DFT results

| formula | case | functional | remark | result |
|---|---|---|---|---|
| pristine copper (100) substrate | Si atom (bonded to 2 N and 2 C) of intact adsorbed SiMe2(NMe2)2, coverage 0.99 per nm² | r2SCAN ΔSCF on r2SCAN+rVV10 geometries | not checked against measurements | initial-state part of the Si 2p3/2 shift (relative to Si bonded to 2 N and 2 C in gaseous SiMe2(NMe2)2, after adding the adsorbate-free surface's work function) 2.38 eV |
| clean Si0.5Ge0.5(100)-p(2×2) with buckled dimers | surface Si atom (bonded to Si and Ge, and to O of the adsorbate; 0.6 Å below the adsorbate-free surface's top heavy atom) beside reacted O3 (split into 3 × O (on Si)), coverage 0.82 per nm² | r2SCAN ΔSCF on r2SCAN+rVV10 geometries | one random arrangement of the alloy; other products may be lower | initial-state contribution to the Si 2p3/2 core-level shift relative to the substrate peak 1.00 eV |
| (101)-oriented α-cristobalite SiO2 with a single-silanol surface concentration of 4.9 × 10¹⁴ cm⁻² | Si atom (in C5H14OSbSiTe; bonded to 3 C and Te) of the adsorbed product of the step O-Sb(OEt)2* + Te(SiMe3)2 → O-Sb(OEt)(Te(SiMe3))* + SiMe3(OEt) (earlier: Sb(OEt)3 binds at O-H and loses OEt as EtOH), coverage 0.61 per nm² | r2SCAN ΔSCF on r2SCAN+rVV10 geometries | not checked against measurements; the product may have lower forms | initial-state part of the Si 2p3/2 shift (relative to Si bonded to 3 C and Te in gaseous Te(SiMe3)2) 0.60 eV |